## IrRuMnSi (F-43m)
DFT-r2SCAN results
volume: 13.1 Å³ per atom

## PtCuS<sub>2</sub> (P2<sub>1</sub>)
r2SCAN+rVV10 results
formation energy: -0.35 eV per atom

## AgBa<sub>2</sub>C (P-1)
DFT-r2SCAN results
formation energy: -0.16 eV per atom

## GaSc<sub>2</sub>N<sub>3</sub> (R3m)
DFT-r2SCAN results
volume: 11.7 Å³ per atom

## RhPt<sub>3</sub>O<sub>5</sub> (P4<sub>2</sub>/m)
DFT-r2SCAN results
density: 11.40 g/cm³
energy above competing phases: 57 meV/atom
cohesive energy: 4.67 eV/atom
states at Fermi level: 0.27 per eV per atom

## V2PdAu2 (Immm), (001) surface
DFT-r2SCAN results
surface energy: 1.43 J/m²

## TcCoO<sub>3</sub> (R32)
DFT-r2SCAN results
remark: the magnetic order is undecided
net magnetic moment: 0.00 μB per atom

## Hf<sub>2</sub>CaSrO<sub>6</sub> (Pmc2<sub>1</sub>)
the RPA on the bulk modulus (on r2SCAN's orbitals) results
bulk modulus by the RPA: 171 GPa

## SiSe (P1)
r2SCAN+rVV10 results
net magnetic moment: 0.00 μB per atom

## Mn2FeSe3 (P4/nmm)
DFT-r2SCAN results
largest atomic moment: 4.32 μB
magnetisation: 0.00 T
size of the spin polarisation at Fermi level: 0.00 %
lead of parallel spins over the best other order: -116 meV per magnetic atom

## Li<sub>2</sub>Se<sub>2</sub>O<sub>7</sub> (P-1)
derived from DFT (r2SCAN) results
band gap of the r2SCAN run from which G0W0 starts: 4.22 eV

## Al<sub>3</sub>FeN<sub>4</sub> (P-42m)
DFT-HSE06 results
computed least direct gap: 2.47 eV

## PtNi (100) surface (Pmma)
DFT-r2SCAN results
surface energy: 1.49 J/m²

## Fe<sub>9</sub>(OH)<sub>27</sub>·5H<sub>2</sub>O (P1)
r2SCAN+U results
formation energy: -1.23 eV per atom

## VOF (P1)
r2SCAN+U results
volume: 10.8 Å³ per atom

## Y3O4 (Pnma)
DFT-r2SCAN results
volume: 13.4 Å³ per atom

## In<sub>2</sub>SbSe<sub>5</sub> (P2/c)
r2SCAN+rVV10 results
density: 5.72 g/cm³
energy above competing phases: 29 meV/atom
cohesive energy: 3.19 eV/atom
states at Fermi level: 0.03 per eV per atom

## MgAl2SiO6 (P212121)
DFT-r2SCAN results
density: 3.37 g/cm³
energy above competing phases: 24 meV/atom
cohesive energy: 6.23 eV/atom

## Ti<sub>3</sub>GaN<sub>2</sub> (P6<sub>3</sub>/mmc)
DFT-r2SCAN results
density: 5.68 g/cm³
energy above competing phases: 21 meV/atom
cohesive energy: 5.93 eV/atom
states at Fermi level: 0.58 per eV per atom

## ZnTi₂GeS₆ (#141)
r2SCAN+rVV10 results
density: 3.62 g/cm³
energy above competing phases: 43 meV/atom
cohesive energy: 4.53 eV/atom
states at Fermi level: 0.05 per eV per atom

## Nb<sub>2</sub>LaBaO<sub>7</sub> (Imma)
DFT-r2SCAN results
largest atomic moment: 0.28 μB
magnetisation: 0.07 T
size of the spin polarisation at Fermi level: 100 %
lead of parallel spins over the best other order: 16 meV per magnetic atom

## Na5LiB6O12 (C2), compare: mixture
RPBE results
volume in RPBE: 8.77 Å³ per atom
formation energy in RPBE: -2.019 eV per atom

## FeLiAsO<sub>4</sub> (I2<sub>1</sub>2<sub>1</sub>2<sub>1</sub>)
r2SCAN+U results
formation energy: -1.73 eV per atom

## RuTbO<sub>4</sub> (P2<sub>1</sub>/c)
DFT-r2SCAN results
density: 7.45 g/cm³
energy above competing phases: -35 meV/atom